When an ordered monolayer of the aminosilane C14H16F17NSi (O-H* + R-SiMe2(NMe2) → O-SiMe2R* + HNMe2, R = 1H,1H,2H,2H-perfluorodecyl) on hydroxylated rutile SnO2(110), with 4.7 terminal OH and 4.7 bridging OH per nm² (coverage 3.11 molecules nm⁻², 2 per surface cell) is calculated with r2SCAN+rVV10 on rev-vdW-DF2 geometries (remark: this kind of calculation missed its lab check; sensitive to the slab's thickness; such changes were mostly too negative), the WF shift vs. uncoated substrate (flat-band vacuum-level step) is 0.98 eV. We ran HSE06 on r2SCAN+rVV10 geometries on α-In$_{2}$Se$_{3}$-type In$_{2}$SSe$_{2}$ QL, atomic order Se-In-S-In-Se (bottom first) (optimized from a polar initial structure, lower metal tetrahedrally and upper metal octahedrally coordinated) (remark: not checked against measurements) and found that its vertical 2D polarization (up is positive) is -13.69 pC/m and its electrostatic potential step ΔV (upper minus lower vacuum) is -1.547 V. We ran harmonic transition-state theory on RPBE//rev-vdW-DF2 on the reaction Ru(C6H6)(chd)* → Ru(chd)* + C6H6* on Ru(10-15) precovered with 5.9 NH per nm² (1.69 nm² cell, chd: 1,3-cyclohexadiene) (remark: the layer rearranges into a higher form than its reference, and a lower one may exist; the search may have missed a lower arrangement of the layer; may be too fast, as any rise to the separated fragments isn't counted) and found that its common logarithm of the reaction probability per surface collision from the gas phase at 300 °C, layer blocking not included is -16.9. We ran r2SCAN on HSE06 geometries on Ni$_{\mathrm{La}}$ in hexagonal La$_{2}$O$_{3}$ (charge +1, spin 2, about Cs symmetry, nucleus: La with 7 O at 2.35 to 2.79 Å, 3.93 Å from the atom with the most spin, mean of 2 alike) (remark: hardly checked against measurements for such a metal; a lower, rearranged state exists; the isotropic part lacks core polarization) and found that its ¹³⁹La Fermi contact hyperfine coupling is 6.04 MHz and its ¹³⁹La dipolar hyperfine term A$_{dip}$ (A∥ = A$_{iso}$ + 2A_dip) is 1.17 MHz. When the N$_{\mathrm{O}}$-N$_{\mathrm{O}}$ complex in monoclinic HfO$_{2}$ (P2$_{1}$/c) (O sites: CN = 4 to Hf, d$_{avg}$ = 2.20 Å, and CN = 4 to Hf, d$_{avg}$ = 2.20 Å, M = 0 μB (q = 0), 1 μB (q = -1), metastable at q = 0) is calculated with HISS + one-dimensional multiphonon theory with HSE06 coupling (remark: one charge is never the lowest (negative U); a lower electronic state was found; the carrier changes its orbital on the way; the host also self-traps holes; other routes probably dominate; such values missed their lab check badly, and real capture can be far faster), the hole capture cross section by direct multiphonon emission at 300 K for the defect in charge state -1 is 3.6e-20 cm². We ran binary-encounter-Bethe (BEB) theory on G0W0 levels//ωB97X-D3(BJ) on gaseous Rh(allyl)(CO)3 (name: (allyl)tricarbonylrhodium) (remark: not checked against measurements) and found that its total electron-impact ionization cross section Q$_{ion}$(50 eV) is 21.5 Å², its total electron-impact ionization cross section Q$_{ion}$(70 eV) is 23.2 Å², its total electron-impact ionization cross section Q$_{ion}$(100 eV) is 23.1 Å², its total electron-impact ionization cross section Q$_{ion}$(200 eV) is 19.1 Å², its total electron-impact ionization cross section Q$_{ion}$(500 eV) is 11.6 Å² and its total electron-impact ionization cross section Q$_{ion}$(1000 eV) is 7.12 Å². When an O atom (bonded to 3 Ga; 3.39 Å from the defect) at interstitial H (charge +1; as a hydroxyl; nearest metals Ga at 2.6 Å, Ga at 2.6 Å, Ga at 2.7 Å, Ga at 3.1 Å and In at 3.3 Å) in indium gallium oxide (amorphous, 1 In per 2 Ga) is calculated with DFT (r2SCAN) (remark: not checked against measurements; a learned potential made the glass; includes a lasting rearrangement of the glass; without the cell's charged background, about 0.2 eV higher per unit of positive charge; with the core hole its sign may differ), the O 1s binding energy shift in the initial-state approximation, relative to the O mean in the pristine film is -0.19 eV and the O 1s BE shift (initial state only, same atom, defective minus pristine) is 0.08 eV. We ran B3LYP-D4/C-PCM on the intermediate in the aqueous cleavage of the Si-N bond of Si(OPO(OH)2)(OH)2-NHSiH3 (a cluster model of nitride in phosphoric acid) by H2F3⁻ (3 further explicit waters, etchant at 1 mol/L, associative path; at this point: adduct) and found that its length of the Si–N bond to the leaving group is 1.979 Å, its d(Si–F) of the new bond is 1.689 Å and its angle between the newly formed bond and the leaving-group bond is 175 degrees. When the 72 In atoms in amorphous In$_{2}$O$_{3}$ (a-In$_{2}$O$_{3}$) (defect-free quenched configuration #5) is calculated with HSE06 on r2SCAN geometries (remark: such values missed their lab check, which had only other elements; a learned potential made the glass), the mean absolute C_Q(¹¹⁵In) (all sites) is 205 MHz, the mean abs(C_Q) of ¹¹⁵In (24 sites, In–O CN = 5) is 215 MHz and the mean abs(C_Q) of ¹¹⁵In (46 sites, In–O CN = 6) is 196 MHz. We ran r2SCAN+rVV10 on an isolated Al adatom on Au(111) under 1.5% biaxial tensile strain (remark: not checked against measurements; the adatom is metastable, as it's lower once it enters or rearranges the surface) and found that its adatom migration barrier for hopping in the most favorable direction is 0.090 eV and its activation energy for adatom exchange with a surface atom is 0.162 eV. We ran harmonic transition-state theory on rev-vdW-DF2 on the reaction Rh(Me-amd)(CO)2* → Rh(CO)2* + Me-amd* on Rh(111) precovered with 10.2 H per nm² (1.57 nm² cell, Me-amd: N,N'-dimethylacetamidinate) (remark: this method missed its lab check on clean surfaces' barriers; a ligand is bound by another atom than usual; the barrier may be far too high, as the path may not begin at the reactant's lowest pose; DFT didn't follow the whole path; may be too fast, as any rise to the separated fragments isn't counted) and found that its log10 of the forward rate constant in s⁻¹ at 200 °C is 8.9, its log10 of the forward rate constant in s⁻¹ at 300 °C is 9.5 and its log10 of the forward rate constant in s⁻¹ at 400 °C is 10.0. When In$_{\mathrm{C}}$ in diamond (C) (charge 0, spin 1/2, about C3v symmetry, nucleus: C with 3 C at 1.49 to 1.51 Å and 1 In at 1.89 Å, 3.11 Å from the atom with the most spin, mean of 3 alike) is calculated with r2SCAN on HSE06 geometries (remark: in a test radical the isotropic part was over 25% off the all-electron value), the ¹³C Fermi contact term a is 3.75 MHz and the ¹³C anisotropic hyperfine parameter b (A∥ = a + 2b) is 5.65 MHz.